formula & symmetry & system & theory & remark & result \\
\hline
baddeleyite-type HfO$_2$ & - & H–In defect pair (H$_{\mathrm{i}}$–In$_{\mathrm{Hf}}$), total magnetic moment 1 μB for q = +1 and 0 μB for q = 0 & HISS + one-dimensional multiphonon theory with HSE06 coupling & the host also self-traps holes; from an extrapolated curve; near or past the s-wave limit, so it only shows fast capture; such values missed their lab check badly, and real capture can be far faster & direct multiphonon capture cross-section at 300 K (hole capture at charge 0) 8.7e-15 cm² \\
wurtzite GaN & P63mc & F on N's site next to S on N's site, net spin 1 μB at charge +2 and 0 μB at charge +1 & DD-r2SCAN + one-dimensional multiphonon theory with HSE06 coupling & one charge is never the lowest (negative U); the pair isn't bound at some charges; such values missed their lab check badly, and real capture can be far faster & direct multiphonon capture cross-section at 300 K (hole capture at charge +1) 2.9e-19 cm² \\
4H-SiC & - & defect pair of vanadium substituting for Si and As substituting for Si, Si_h–Si_k site pair, M(q = +1) = 1 μ_B, M(q = 0) = 2 μ_B & HISS + one-dimensional multiphonon theory with HSE06 coupling & other routes probably dominate; such values missed their lab check badly, and real capture can be far faster & direct multiphonon capture cross-section at 300 K (electron capture at charge +1) 1.3e-22 cm² \\
HfZrO$_4$ & Pc & Sr substituting for Hf (Sr$_{\mathrm{Hf}}$), total magnetic moment 1 μB for q = +1 and 0 μB for q = 0 & DD-r2SCAN + one-dimensional multiphonon theory with HSE06 coupling & the same atoms are lower as another defect; the host also self-traps holes; from an extrapolated curve; such values missed their lab check badly, and real capture can be far faster & direct multiphonon capture cross-section at 300 K (hole capture at charge 0) 1.6e-14 cm² \\
diamond cubic Si & - & Si–B defect pair (Si$_{\mathrm{i}}$–B$_{\mathrm{Si}}$), total magnetic moment 0 μB for q = +1 and 1 μB for q = 0 & DD-r2SCAN + one-dimensional multiphonon theory with HSE06 coupling & one charge is never the lowest (negative U); the carrier changes its orbital on the way; from an extrapolated curve; other routes probably dominate; such values missed their lab check badly, and real capture can be far faster & direct multiphonon capture cross-section at 300 K (electron capture at charge +1) 4e-15 cm² \\
alpha-Al$_2$O$_3$ & - & N substituting for O (N$_{\mathrm{O}}$), total magnetic moment 1 μB for q = 0 and 0 μB for q = -1 & DD-r2SCAN + one-dimensional multiphonon theory with HSE06 coupling & from an extrapolated curve; other routes probably dominate; such values missed their lab check badly, and real capture can be far faster & direct multiphonon capture cross-section at 300 K (hole capture at charge -1) 2.2e-22 cm² \\